DFT results

GGA-PBEsol predicts that VFeO3 (R3) (remark: doubtful: it includes the strain energy of another functional's geometry) has a formation energy from the elements of -1.8 eV atom⁻¹.

MACE-MPA-0 (machine-learned potential) gives KLaHf2O6 (Amm2) (input geometry with Cm symmetry) a formation energy from the elements of -3.5 eV atom⁻¹.

PW91 gives chromium monoantimonide (CrSb) (P6_3/mmc) (initially wurtzite) (remark: doubtful: it includes the strain energy of another functional's geometry) a formation energy from the elements of 0.4 eV atom⁻¹.

MACE-MPA-0 (machine-learned potential) predicts that Ca2Zn3O5 (R3m) has a formation energy from the elements of -2.0 eV atom⁻¹.

PBE+U gives Rb2Ni3TiF12 (R-3m) a formation energy from the elements of -2.9 eV atom⁻¹.

SCAN predicts that CSiO4 (I-4) (remark: doubtful: it includes the strain energy of another functional's geometry) has a formation energy from the elements of -2.0 eV atom⁻¹.

PET-MAD-S 1.6 (machine-learned potential) gives BN (P-6m2) (remark: doubtful: it includes the strain energy of another functional's geometry) a formation energy from the elements of -1.4 eV atom⁻¹. In the lab, BN (phase not stated) shows a formation enthalpy of -254.1 kJ/mol (298 K).

r²SCAN predicts that Mo3Ru3P2 (Pm) (remark: doubtful: it includes the strain energy of another functional's geometry) has a formation energy from the elements of -0.1 eV atom⁻¹.